- TlRb₃Br₄ (space group I4/mmm): r2SCAN shifted to the HSE06 gap + SOC refractive index at 589 nm (across c) 1.83, refractive index at 589 nm (along c) 1.80
- BiCa₂Rb₂P (space group P4mm): r2SCAN+rVV10 shifted to the HSE06 gap refractive index at 589 nm (across c) 2.91, refractive index at 589 nm (along c) 3.03
- UNa₂Se₄ (space group Cmmm): r2SCAN shifted to the HSE06 gap + SOC refractive index at 589 nm (along a) 2.42, refractive index at 589 nm (along b) 2.98, refractive index at 589 nm (along c) 3.42
- ScTm₂Tl₃S₆ (space group C2/m): r2SCAN shifted to the HSE06 gap refractive index at 589 nm (along a) 2.78, refractive index at 589 nm (along b) 2.78, refractive index at 589 nm (perpendicular to the ab plane) 2.92
- TlSeO3 (space group P21/c): r2SCAN shifted to the HSE06 gap refractive index at 589 nm (along b) 2.12, refractive index at 589 nm (at 60° from a) 2.19, refractive index at 589 nm (at 27° from c) 2.25
- MoYN₃ (space group Ama2): r2SCAN shifted to the HSE06 gap refractive index at 589 nm (along a) 3.08, refractive index at 589 nm (along b) 2.90, refractive index at 589 nm (along c) 2.99
- Ca₃Li₄Si₂N₆ (space group C2/m): r2SCAN shifted to the HSE06 gap refractive index at 589 nm (nearly perpendicular to the ab plane) 2.12, refractive index at 589 nm (at 9° from a) 2.17, refractive index at 589 nm (along b) 2.19
- LuTeI (space group P3m1): r2SCAN+rVV10 shifted to the HSE06 gap refractive index at 589 nm (across c) 2.75, refractive index at 589 nm (along c) 2.50
- C₁₄H₁₅BrO₃ (space group P2₁): r2SCAN+rVV10 shifted to the HSE06 gap refractive index at 589 nm (at 42° from c) 1.59, refractive index at 589 nm (along b) 1.76, refractive index at 589 nm (at 16° from a) 1.87
- KCaLaCl6 (space group P-31c): r2SCAN+rVV10 shifted to the HSE06 gap refractive index at 589 nm (across c) 1.65, refractive index at 589 nm (along c) 1.62
- NaRb₂BAs₂ (space group C2/m): r2SCAN+rVV10 shifted to the HSE06 gap refractive index at 589 nm (along b) 2.14, refractive index at 589 nm (nearly perpendicular to the ab plane) 2.70, refractive index at 589 nm (at 7° from a) 2.87
- In₂TlNaBr₄ (space group P2/m): r2SCAN+rVV10 shifted to the HSE06 gap refractive index at 589 nm (at 24° from c) 2.46, refractive index at 589 nm (along b) 2.46, refractive index at 589 nm (at 43° from a) 2.48
- Pd₂CuF₆ (space group C2/c): r2SCAN+rVV10 shifted to the HSE06 gap refractive index at 589 nm (along b) 1.93, refractive index at 589 nm (at 12° from a) 1.99, refractive index at 589 nm (at 32° from c) 2.12
- PH₄At (space group P4/nmm): r2SCAN+rVV10 shifted to the HSE06 gap refractive index at 589 nm (across c) 2.25, refractive index at 589 nm (along c) 2.30
- NpCeRb₂S₄ (space group P2/m): r2SCAN+rVV10 shifted to the HSE06 gap refractive index at 589 nm (perpendicular to the ab plane) 2.11, refractive index at 589 nm (at 23° from b) 2.41, refractive index at 589 nm (at 23° from a) 2.49
- C₁₆H₁₉ClO₂S (space group P1̄): r2SCAN+rVV10 shifted to the HSE06 gap refractive index at 589 nm (at 40° from c) 1.60, refractive index at 589 nm (at 11° from b) 1.81, refractive index at 589 nm (at 36° from a) 1.91